Relaxed structures from a DFT study of Si at the coincidence interface of Cu(111) with β-Si3N4(0001)

They can include metastable forms and reference structures, such as a clean host or a free molecule. Learned potentials proposed many of the starting structures, and made any amorphous part.

A periodic cell (Cu60N32Si24), relaxed in r2SCAN with the first 23 atoms held:
116
Lattice="7.5849 0 0 -3.7924 6.5687 0 0 0 25.8632" pbc="T T T"
N 2.398 0.211 22.353
N 6.218 1.977 22.353
Si 0.215 2.674 22.405
N 0.006 4.386 22.438
N 2.779 4.402 22.353
Si -1.581 5.061 22.405
Si 1.384 5.423 22.405
Si 2.376 1.151 23.797
Si 5.415 1.488 23.797
N 1.024 2.183 23.835
N 3.799 2.197 23.798
Si 3.604 3.951 23.797
N -2.411 4.607 23.835
N 1.406 6.37 23.835
Cu 0.073 2.855 25.473
Cu -1.353 5.094 25.473
Cu 1.299 5.21 25.473
Cu 3.699 0.677 25.832
Cu 5.165 2.87 25.832
Cu 2.532 3.043 25.832
Cu 1.276 0.68 25.851
Cu 6.373 0.77 25.851
Cu 3.747 5.14 25.851
Cu 0.024 4.387 1.663
Cu 1.284 2.209 1.94
Cu -2.49 4.384 1.927
Cu 2.511 4.417 1.95
Cu -1.245 6.527 1.95
Cu 1.275 6.567 1.934
Cu 0.022 0.009 1.995
Cu -1.195 2.216 1.953
Cu 3.817 2.197 1.975
Cu -1.211 3.677 3.949
Cu 0.04 1.474 4.014
Cu 2.559 1.457 3.993
Cu 5.104 1.468 4
Cu 1.281 3.671 3.954
Cu 3.826 3.673 3.978
Cu -2.483 5.846 3.992
Cu 0.038 5.834 3.962
Cu 2.552 5.856 3.994
Cu 0.044 2.938 6.03
Cu 2.572 2.928 6.005
Cu 5.105 2.944 6.02
Cu -1.208 5.13 6.031
Cu 1.309 5.132 6.025
Cu 3.85 5.15 6.006
Cu 1.313 0.73 6.061
Cu 3.841 0.742 6.056
Cu 6.371 0.733 6.065
Cu -2.497 4.444 8.036
Cu 0.07 4.414 8.047
Cu 2.642 4.431 7.992
Cu 5.126 0.007 8.139
Cu -1.226 2.18 8.076
Cu 1.323 2.18 8.054
Cu 3.846 2.218 8.098
Cu 0.044 0.03 8.184
Cu 2.59 0.018 8.161
Cu 1.501 3.727 9.896
Cu -1.277 3.712 9.958
Cu 3.894 3.708 10.145
Cu 2.604 1.509 10.196
Cu 5.085 1.461 10.186
Cu 0.03 1.569 10.213
Cu 0.113 5.803 10.187
Cu -2.487 5.913 10.243
Cu 0.198 3.699 11.722
Cu 3.803 0.642 12.236
Cu 6.247 0.631 12.202
Cu 1.186 0.954 12.238
Cu 2.58 3.035 12.18
Cu 5.226 3.045 12.183
Cu 3.941 5.186 12.233
N 2.41 0.201 13.646
N -0.012 4.411 13.582
N 2.712 4.43 13.645
Si -1.675 5.058 13.626
Si 1.38 5.543 13.617
N 6.188 2.059 13.697
Si 0.212 2.629 13.734
N 3.767 2.221 15.02
Si 2.413 1.154 15.091
Si 5.355 1.549 15.108
Si 3.554 3.939 15.077
N -2.445 4.631 15.13
N 1.384 6.398 15.14
N 1.018 2.175 15.171
N -0.012 4.393 16.532
N 2.393 0.23 16.563
N 6.184 1.986 16.576
Si 0.182 2.68 16.598
N 2.77 4.408 16.558
Si -1.597 5.081 16.567
Si 1.373 5.427 16.569
Si 2.402 1.171 18.014
Si 5.366 1.518 18.023
N 0.998 2.182 18.033
N 3.783 2.205 18.002
Si 3.584 3.92 18.007
N -2.422 4.627 18.02
N 1.397 6.365 18.026
N 2.384 0.225 19.464
N 6.201 1.969 19.47
Si 0.196 2.675 19.487
N -0.004 4.388 19.476
N 2.783 4.407 19.464
Si -1.588 5.072 19.475
Si 1.38 5.419 19.479
Si 2.406 1.17 20.913
Si 5.376 1.508 20.918
N 1.008 2.186 20.929
N 3.793 2.198 20.933
Si 3.599 3.915 20.911
N -2.407 4.618 20.927
N 1.403 6.359 20.929

A periodic cell (Cu60N32Si24), relaxed in r2SCAN with the first 23 atoms held:
116
Lattice="7.5849 0 0 -3.7924 6.5687 0 0 0 25.8632" pbc="T T T"
N 2.398 0.211 22.353
N 6.218 1.977 22.353
Si 0.215 2.674 22.405
N 0.006 4.386 22.438
N 2.779 4.402 22.353
Si -1.581 5.061 22.405
Si 1.384 5.423 22.405
Si 2.376 1.151 23.797
Si 5.415 1.488 23.797
N 1.024 2.183 23.835
N 3.799 2.197 23.798
Si 3.604 3.951 23.797
N -2.411 4.607 23.835
N 1.406 6.37 23.835
Cu 0.073 2.855 25.473
Cu -1.353 5.094 25.473
Cu 1.299 5.21 25.473
Cu 3.699 0.677 25.832
Cu 5.165 2.87 25.832
Cu 2.532 3.043 25.832
Cu 1.276 0.68 25.851
Cu 6.373 0.77 25.851
Cu 3.747 5.14 25.851
Cu 0.007 4.386 1.67
Cu 0.007 0.008 2.011
Cu -1.216 2.215 1.972
Cu 1.267 2.21 1.95
Cu 3.8 2.197 1.987
Cu -2.508 4.383 1.95
Cu 2.498 4.413 1.97
Cu -1.262 6.53 1.97
Cu 1.261 6.565 1.952
Cu 0.009 1.477 4.035
Cu 2.526 1.462 4.02
Cu 5.07 1.467 4.02
Cu -1.244 3.673 3.987
Cu 1.247 3.668 3.984
Cu 3.793 3.668 4.019
Cu -2.521 5.841 4.035
Cu 0.006 5.827 3.988
Cu 2.523 5.849 4.034
Cu 1.262 0.739 6.089
Cu 3.796 0.732 6.069
Cu 6.327 0.74 6.091
Cu 0.001 2.937 6.085
Cu 2.521 2.934 6.067
Cu 5.064 2.936 6.069
Cu -1.258 5.118 6.085
Cu 1.261 5.116 6.085
Cu 3.794 5.124 6.088
Cu 5.062 0.016 8.139
Cu 1.261 2.197 8.137
Cu 3.789 2.202 8.119
Cu -2.536 4.399 8.137
Cu -0.003 4.393 8.149
Cu -0.003 0.013 8.169
Cu 2.519 0.022 8.157
Cu 6.313 2.193 8.157
Cu 2.536 4.394 8.157
Cu -0.016 1.497 10.243
Cu 2.529 1.499 10.215
Cu 5.027 1.468 10.218
Cu 3.806 3.647 10.216
Cu -1.266 3.678 10.174
Cu 1.246 3.662 10.175
Cu 0.003 5.844 10.174
Cu 2.512 5.833 10.243
Cu -2.513 5.855 10.241
Cu 3.785 0.649 12.246
Cu 6.24 0.61 12.244
Cu 1.186 0.876 12.244
Cu 2.446 2.983 12.246
Cu 5.143 2.978 12.247
Cu 3.944 5.121 12.245
N 0.003 4.391 13.483
N 2.428 0.16 13.645
N 6.244 2.041 13.646
Si 0.279 2.663 13.608
N 2.709 4.4 13.647
Si -1.633 5.013 13.607
Si 1.362 5.494 13.608
N 3.795 2.199 14.98
Si 2.417 1.148 15.069
Si 5.395 1.532 15.07
N 1.03 2.183 15.114
Si 3.574 3.917 15.07
N -2.422 4.603 15.114
N 1.401 6.382 15.115
N 2.395 0.227 16.546
N 6.204 1.972 16.547
N 0.004 4.389 16.515
N 2.789 4.397 16.547
Si 0.202 2.673 16.552
Si -1.581 5.074 16.551
Si 1.39 5.418 16.552
Si 2.41 1.169 17.999
Si 5.382 1.512 18
N 1.007 2.183 18.009
N 3.797 2.198 17.984
Si 3.599 3.914 17.999
N -2.407 4.622 18.009
N 1.413 6.359 18.01
N 2.39 0.226 19.455
N 6.209 1.964 19.456
Si 0.205 2.673 19.468
N 0.005 4.387 19.468
N 2.794 4.403 19.456
Si -1.58 5.072 19.468
Si 1.39 5.417 19.468
Si 2.408 1.17 20.908
Si 5.382 1.507 20.908
N 1.009 2.186 20.923
N 3.798 2.197 20.929
Si 3.604 3.914 20.908
N -2.402 4.618 20.923
N 1.409 6.356 20.924

A slab (Cu60N32Si25), relaxed in r2SCAN with the first 23 atoms held:
117
Lattice="7.5849 0 0 -3.7924 6.5687 0 0 0 37.65" pbc="T T F"
N 2.398 0.211 15.464
N 6.218 1.977 15.464
Si 0.215 2.674 15.516
N 0.006 4.386 15.549
N 2.779 4.402 15.464
Si -1.581 5.061 15.516
Si 1.384 5.423 15.516
Si 2.376 1.151 16.909
Si 5.415 1.488 16.909
N 1.024 2.183 16.947
N 3.798 2.197 16.91
Si 3.604 3.951 16.909
N -2.411 4.607 16.947
N 1.406 6.37 16.947
Cu 0.073 2.856 18.585
Cu -1.353 5.094 18.585
Cu 1.298 5.21 18.585
Cu 3.698 0.677 18.944
Cu 5.165 2.87 18.944
Cu 2.532 3.043 18.944
Cu 1.276 0.68 18.962
Cu 6.373 0.77 18.962
Cu 3.747 5.14 18.962
Si 1.376 4.192 5.712
N -0.303 4.005 6.458
N 6.413 1.276 6.744
Si 0.19 2.357 6.68
Si 2.137 6.15 6.743
N 2.368 0.125 6.754
N 2.814 4.567 6.811
Si -1.392 5.113 7.042
Si 2.421 1.103 8.113
N 3.804 2.19 8.056
Si 5.365 1.5 8.217
N 1.035 2.158 8.199
Si 3.587 3.889 8.191
N -2.394 4.52 8.289
N 1.345 6.373 8.266
N 6.214 1.971 9.649
Si 0.22 2.655 9.639
N -0.004 4.369 9.621
N 2.397 0.217 9.66
N 2.79 4.376 9.664
Si -1.583 5.067 9.723
Si 1.383 5.387 9.656
Si 2.413 1.16 11.101
Si 5.388 1.498 11.106
N 1.013 2.181 11.111
N 3.804 2.186 11.095
Si 3.592 3.899 11.12
N 1.417 6.344 11.114
N -2.416 4.613 11.155
N 2.39 0.225 12.569
N 6.214 1.954 12.562
Si 0.208 2.669 12.572
N 0.003 4.384 12.579
N 2.788 4.391 12.574
Si -1.579 5.072 12.598
Si 1.39 5.413 12.578
Si 2.408 1.171 14.018
Si 5.385 1.504 14.017
N 1.009 2.186 14.033
N 3.801 2.195 14.041
Si 3.602 3.91 14.022
N -2.404 4.615 14.044
N 1.411 6.354 14.034
Cu 0.005 4.387 20.654
Cu -1.215 2.215 20.94
Cu 1.266 2.21 20.926
Cu -2.511 4.383 20.927
Cu 2.495 4.416 20.939
Cu -1.267 6.528 20.939
Cu 1.258 6.567 20.927
Cu 0.004 0.008 20.981
Cu 3.797 2.197 20.958
Cu 0.002 1.477 23.006
Cu 2.522 1.46 22.987
Cu 5.067 1.471 22.989
Cu -1.251 3.67 22.96
Cu 1.245 3.67 22.955
Cu 3.783 3.669 22.988
Cu -2.527 5.843 23.007
Cu -0.002 5.832 22.959
Cu 2.52 5.85 23.005
Cu 3.791 0.737 25.037
Cu -0.003 2.937 25.049
Cu 2.516 2.931 25.035
Cu 5.053 2.938 25.036
Cu 1.253 5.121 25.049
Cu 1.254 0.742 25.061
Cu 6.319 0.737 25.062
Cu -1.266 5.117 25.051
Cu 3.79 5.125 25.061
Cu 2.519 0.012 27.103
Cu 5.047 0.011 27.11
Cu 7.574 0.014 27.141
Cu -1.272 2.205 27.1
Cu 1.253 2.207 27.111
Cu 3.782 2.203 27.096
Cu -2.535 4.395 27.112
Cu -0.01 4.392 27.124
Cu 2.517 4.394 27.1
Cu 2.497 1.465 29.137
Cu 5.06 1.467 29.137
Cu 3.776 3.685 29.137
Cu -0.016 1.513 29.184
Cu -1.263 3.674 29.186
Cu 1.234 3.676 29.188
Cu -2.512 5.839 29.184
Cu -0.015 5.836 29.186
Cu 2.482 5.835 29.186
Cu 1.247 0.746 31.133
Cu 6.308 0.743 31.135
Cu 3.779 0.787 31.123
Cu 2.553 2.913 31.123
Cu 5.005 2.912 31.122
Cu 3.781 5.127 31.135

A slab (Cu60N32Si25), relaxed in r2SCAN with the first 23 atoms held:
117
Lattice="7.5849 0 0 -3.7924 6.5687 0 0 0 37.65" pbc="T T F"
N 2.398 0.211 15.464
N 6.218 1.977 15.464
Si 0.215 2.674 15.516
N 0.006 4.386 15.549
N 2.779 4.402 15.464
Si -1.581 5.061 15.516
Si 1.384 5.423 15.516
Si 2.376 1.151 16.909
Si 5.415 1.488 16.909
N 1.024 2.183 16.947
N 3.798 2.197 16.91
Si 3.604 3.951 16.909
N -2.411 4.607 16.947
N 1.406 6.37 16.947
Cu 0.073 2.856 18.585
Cu -1.353 5.094 18.585
Cu 1.298 5.21 18.585
Cu 3.698 0.677 18.944
Cu 5.165 2.87 18.944
Cu 2.532 3.043 18.944
Cu 1.276 0.68 18.962
Cu 6.373 0.77 18.962
Cu 3.747 5.14 18.962
N 0.139 5.067 6.374
Si -1.737 5.167 6.385
Si 1.008 3.584 6.539
Si 0.37 1.375 6.669
N 1.772 0.37 6.766
N 6.293 0.925 6.777
N 2.515 4.443 6.862
Si 1.607 5.915 6.941
N 3.787 2.222 7.994
N 0.957 2.327 8.148
Si 3.608 3.955 8.128
N -2.381 4.591 8.118
Si 2.392 1.197 8.168
Si 5.34 1.487 8.242
N 1.132 6.436 8.48
N 2.303 0.268 9.62
N 6.199 1.973 9.647
N 2.784 4.406 9.637
Si -1.632 5.095 9.591
Si 0.158 2.718 9.675
N -0.046 4.4 9.666
Si 1.346 5.388 9.767
Si 2.384 1.18 11.099
Si 5.369 1.506 11.126
N 0.991 2.208 11.104
N 3.786 2.196 11.056
Si 3.596 3.922 11.099
N -2.42 4.64 11.088
N 1.413 6.357 11.183
N 2.373 0.235 12.547
N 6.201 1.977 12.563
Si 0.197 2.684 12.584
N -0.002 4.395 12.583
N 2.79 4.389 12.565
Si -1.591 5.078 12.56
Si 1.392 5.41 12.621
Si 2.403 1.167 14.019
Si 5.381 1.512 14.028
N 1.005 2.186 14.025
N 3.795 2.193 14.025
Si 3.605 3.912 14.024
N -2.404 4.623 14.021
N 1.413 6.361 14.047
Cu 0.004 4.387 20.652
Cu -1.215 2.215 20.941
Cu 1.266 2.21 20.925
Cu -2.512 4.383 20.926
Cu 2.494 4.415 20.941
Cu -1.267 6.528 20.941
Cu 1.258 6.567 20.927
Cu 0.004 0.008 20.981
Cu 3.797 2.197 20.958
Cu 0.001 1.477 23.006
Cu 2.521 1.46 22.987
Cu 5.066 1.471 22.989
Cu -1.251 3.67 22.96
Cu 1.244 3.669 22.956
Cu 3.782 3.669 22.988
Cu -2.528 5.843 23.007
Cu -0.002 5.831 22.959
Cu 2.52 5.85 23.005
Cu 3.791 0.737 25.037
Cu -0.003 2.936 25.05
Cu 2.515 2.93 25.035
Cu 5.052 2.938 25.036
Cu 1.252 5.12 25.049
Cu 1.253 0.742 25.062
Cu 6.318 0.737 25.062
Cu -1.267 5.116 25.051
Cu 3.789 5.125 25.061
Cu 2.518 0.011 27.103
Cu 5.046 0.011 27.11
Cu 7.573 0.013 27.141
Cu -1.273 2.205 27.1
Cu 1.252 2.206 27.111
Cu 3.781 2.202 27.096
Cu -2.536 4.394 27.112
Cu -0.011 4.392 27.124
Cu 2.516 4.394 27.1
Cu 2.496 1.464 29.137
Cu 5.059 1.466 29.137
Cu 3.776 3.684 29.137
Cu -0.017 1.512 29.185
Cu -1.264 3.674 29.186
Cu 1.233 3.676 29.188
Cu -2.513 5.838 29.184
Cu -0.016 5.836 29.186
Cu 2.481 5.834 29.186
Cu 1.246 0.745 31.134
Cu 6.307 0.742 31.135
Cu 3.778 0.786 31.123
Cu 2.552 2.912 31.123
Cu 5.004 2.912 31.122
Cu 3.78 5.126 31.135
